Task: estimate the LDA result for La substituting for Ba (18-fold site) in hexagonal Ba3Ga5 (space group P63/mmc, #194) (1 of 12 replaced).
Answer: mean density of states in a window of roughly ±0.4 eV centred on E_F 0.487 states/eV per atom

Task: estimate the PBEsol+DMFT result for the (0001) surface plane of rhombohedral ScFe6Ge4 (space group R-3m, #166) (13.1 Å thick) (remark: not the ground state).
Answer: largest screened d-shell local moment in the paramagnetic phase 1.919 μB, maximum short-time (τ = 0) d-shell moment 2.428 μB and QP mass enhancement 4.077

Task: estimate the HISS result for rhombohedral scandium(III) selenide (space group R-3, #148).
Answer: calculated largest gap near E_F 2.287 eV and calculated HOMO-LUMO gap 2.287 eV
Experimentally, Sc2Se3 (Fddd) has a band gap of 2.13 eV.

Q: What does PBEsol give for the (001) surface plane of clinopyroxene SrCoGe2O6 (7.9 Å thick)?
A: The γ_surf is 0.83 J/m².

Q: What does LAK give for tetragonal ZrIrSb (space group P-42m, #111) (remark: doubtful: it includes the strain energy of another functional's geometry)?
A: The heat of formation is -0.81 eV atom⁻¹.

Q: What does PBEsol give for the (110) surface plane of cubic TaCo2In (space group Fm-3m, #225) (6.4 Å thick)?
A: The work function Φ is 4.59 eV.

Task: estimate the HSE06 result for a neutral Pt-site vacancy in monoclinic PtPdTe2Se2 (space group Pc, #7) (24-atom simulation cell, with respect to the elemental phases) (remark: doubtful: it includes the strain energy of another functional's geometry).
Answer: formation energy E_f 0.35 eV

Task: estimate the r2SCAN+D3(BJ)-ATM result for a neutral P-site vacancy (site 5 of 7) in rhombohedral In2Ga2Al3P7 (space group R3m, #160) (42 atoms/cell).
Answer: calculated largest gap near E_F 0.585 eV and calculated HOMO-LUMO gap 0.000 eV

Task: estimate the PBEsol result for the (001) surface plane of orthorhombic Al2VO5 (space group Cmcm, #63) (14.3 Å thick).
Answer: γ_surf 1.01 J/m²

Q: What does HLE17 give for the (100) surface plane of tetragonal SrHfIr2Al (space group I-4m2, #119) (17.0 Å thick)?
A: The calculated bandgap energy is 0.00 eV.

Q: What does HSE06 give for the (11-20) surface plane of hexagonal Sc2SbSe (space group P-6m2, #187) (9.8 Å thick) (remark: doubtful: it includes the strain energy of another functional's geometry)?
A: The γ_surf is 0.93 J/m².

Q: What does r2SCAN give for P substituting for Se (site 5 of 6) in trigonal MgCdSe2 (space group P3m1, #156) (1 of 24 replaced)?
A: The a-axis length is 4.294 angstrom, the cell parameter along the c axis is 20.72 angstrom, the average of the 4 shortest interatomic distances from the doping site is 2.569 angstrom and the change in average atomic volume is -0.095 %.

Task: estimate the HSE06 result for Te substituting for S (site 3 of 4) in In5S7 (space group C2/m) (1 in 21).
Answer: mean density of states in a window of roughly ±0.4 eV centred on E_F 0.099 states/eV per atom

Q: What does MS0 give for a neutral Pd-site vacancy (site 3 of 5) in tetragonal PtPd12Bi3 (space group P4/mmm, #123) (32 atoms/cell)?
A: The mean density of states in a window of roughly ±0.4 eV centred on E_F is 0.747 states/eV per atom.

Task: estimate the PBEsol result for Rh substituting for Pt in orthorhombic platinum silicide (space group Pnma, #62) (dopant: Rh, 12.5%).
Answer: mean density of states in a window of roughly ±0.4 eV centred on E_F 0.228 states/eV per atom

Task: estimate the r2SCAN result for tetragonal Si11C (space group P-4m2, #115).
Answer: a-axis length 3.721 angstrom and cell parameter along the c axis 15.87 angstrom

Task: estimate the HSE06 result for Br substituting for Cl (site 2 of 2) in monoclinic Rb4AuICl2 (space group P2/m, #10) (1 of 8 replaced).
Answer: a-axis length 8.527 angstrom, unit-cell parameter b 4.920 angstrom, cell parameter along the c axis 8.640 angstrom, average of the 6 shortest interatomic distances from the doping site 3.491 angstrom and change in average atomic volume 0.825 %

Task: estimate the LDA result for a neutral O-site vacancy (site 6 of 8) in monoclinic CdSn6ZnO8 (space group Pm, #6) (32 atoms/cell).
Answer: mean density of states in a window of roughly ±0.4 eV centred on E_F 0.128 states/eV per atom

Task: estimate the SCAN+rVV10 result for tetragonal SrInP (space group P4/nmm, #129).
Answer: mean density of states in a window of roughly ±0.4 eV centred on E_F 0.269 states/eV per atom

Task: estimate the PBEsol+D3(BJ) result for monoclinic AgAuB2O4 (space group C2, #5).
Answer: hole effective mass (harmonic mean over directions) 1.763 mₑ

Q: What does HSE06 give for Ga substituting for Zn (4-fold site) in tetragonal zinc orthotitanate (space group P4322, #95) (1 of 8 replaced)?
A: The calculated largest gap near E_F is 2.712 eV, the calculated HOMO-LUMO gap is 1.317 eV, the net μ_spin per cell is 1 μB and the largest single-site spin moment (m_max) is 0.356 μB.
In the lab, undoped Zn2TiO4 (cubic inverse spinel, Fd-3m) shows an optical gap of 3.44 eV (direct Tauc plot, phase assigned within multiphase powder, diffuse reflectance Tauc plot).

Q: What does r2SCAN give for the (010) surface plane of orthorhombic TaNb2W2Si10 (space group Fmmm, #69) (8.0 Å thick)?
A: The mean nearest-neighbor separation is 2.522 angstrom, the extent of the slab's atomic coordinates along the surface normal is 6.373 angstrom and the min. internuclear distance is 2.507 angstrom.

Task: estimate the HSE06 result for beta-boron oxide (space group Cmc21, #36).
Answer: calculated bandgap energy 10.59 eV
Experimentally, B2O3 (amorphous) has an optical gap of 7.2 eV (UV absorption edge).

Task: estimate the SOGGA result for a neutral Al antisite on the Ga site (next to 3 P and 1 Sb) in monoclinic Ga4Al2P3Sb3 (space group Pm, #6) (24 atoms/cell).
Answer: calculated HOMO-LUMO gap 0.079 eV